Mg6 Pd1 Pt1 (R-3m) by r2SCAN meta-GGA → states at the Fermi level 0.34 per eV per atom
Be13 Ho1 (Fm-3c) by r2SCAN meta-GGA → states at the Fermi level 0.17 per eV per atom
Co2 Ru1 Sc6 (Immm) by r2SCAN meta-GGA → states at the Fermi level 0.57 per eV per atom
B6 Mo1 Zr2 (P6/mmm) by r2SCAN meta-GGA → states at the Fermi level 0.29 per eV per atom